First-principles data

When NbTaNa2O6 [P4/mmm, no. 123] is calculated with LDA, the ΔHf is -2.85 eV/atom.

When TiZrSiGe [Pmm2, no. 25] is calculated with r2SCAN (remark: doubtful: it includes the strain energy of another functional's geometry), the ΔHf is -0.54 eV/atom.

When Ge2SbInO5 [P3m1, no. 156] is calculated with LAK (remark: doubtful: it includes the strain energy of another functional's geometry), the ΔHf is -1.01 eV/atom.

We ran MACE-MPA-0 (machine-learned potential) on AlN (aluminum nitride) [P6_3/mmc, no. 194] (remark: doubtful: it includes the strain energy of another functional's geometry) and found that its ΔHf is -0.89 eV/atom. Measurements on AlN (P63mc) find a formation enthalpy of -1.648 eV/atom (298.15 K).

We ran PBE+U on VCoCa3O6 [C2/c, no. 15] and found that its ΔHf is -2.77 eV/atom.

When MoHfCN [R3m, no. 160] is calculated with AM05, the ΔHf is -0.83 eV/atom.

We ran r2SCAN on AgGaTe2 (silver gallium telluride) [R-3m, no. 166] (remark: doubtful: it includes the strain energy of another functional's geometry) and found that its ΔHf is -0.15 eV/atom. Experiment gives AgGaTe2 (I-42d) a formation enthalpy of -140.2 kJ/mol.

When Zr3NbSi4 [Pmmm, no. 47] is calculated with r2SCAN, the ΔHf is -0.50 eV/atom.

When Ba2HfO4 [I4/mmm] is calculated with PW91 (remark: doubtful: it includes the strain energy of another functional's geometry), the ΔHf is -3.16 eV/atom.

When In3PAs2 [I-4m2, no. 119] is calculated with r2SCAN, the ΔHf is -0.39 eV/atom.

When GaNiRuTi [P4mm, no. 99] is calculated with PBE (remark: doubtful: it includes the strain energy of another functional's geometry), the ΔHf is -0.51 eV/atom.

When ScY3P4 [Pm-3m, no. 221] is calculated with r2SCAN, the ΔHf is -1.81 eV/atom.

When SnRbCsClI5 [Imm2, no. 44] is calculated with PBEsol, the ΔHf is -1.19 eV/atom.

We ran PBEsol on ZrHfN2 [C2/m, no. 12] and found that its ΔHf is -1.61 eV/atom.

When CuLiCl2 [Pmn2_1, no. 31] is calculated with PET-OMAD-S (machine-learned potential), the ΔHf is -1.13 eV/atom.

We ran PET-OMat-S (machine-learned potential) on LiLa2ZnIn2 [P-6m2] and found that its ΔHf is -0.40 eV/atom.